[LAK on r²SCAN geometries] InGaZnO₄ with an amorphous structure, In atom (neighbours O at 2.09, 2.12, 2.21, 2.22, 2.24 and 2.25 Å; nearest metal Zn at 2.97 Å; 6.19 Å from the defect) at an O vacancy (charge +1; the missing O was bonded to 2 Ga and 1 Zn; nearest metals Ga at 2.3 Å, Zn at 2.7 Å, Ga at 3.2 Å, Ga at 3.3 Å and Zn at 3.5 Å) (remark: not checked against measurements; a learned potential made the glass; the isotropic part lacks core polarization; this form is never the stable one in HSE06): isotropic ¹¹⁵In HFCC = 27.6 MHz, smallest-magnitude eigenvalue of the In-115 hyperfine matrix = 26.9 MHz, intermediate-magnitude principal value of the ¹¹⁵In hyperfine tensor = 27.2 MHz, ¹¹⁵In A-tensor principal value (largest by absolute value) = 28.7 MHz